Calculated properties

Crystal; Symmetry; Theory; Strong-absorption onset (α = 10 μm⁻¹) [eV]; Optical reflectivity at a wavelength of 589 nm [%]; Real part of the complex refractive index at 589 nm; Extinction coefficient at 589 nm; Real part of the complex refractive index at 193 nm; Extinction coefficient at 193 nm; measured
BaSbO3; C2/m; HSE06; 2.584; 21.25; 2.711; 0.000; 2.237; 0.481; -
LiCs2Sb; Cmcm; PBEsol; 1.709; 37.56; 3.409; 1.549; 0.992; 0.878; -
corundum-type indium(III) oxide; -; TPSS; 2.927; 16.61; 2.352; 0.214; 2.087; 0.958; In2O3 (Ia-3): refractive index 1.95 (at 1250 nm)
BeCd5S3Te3; Cm; AK13; 3.237; 19.16; 2.557; 0.004; 2.263; 1.555; -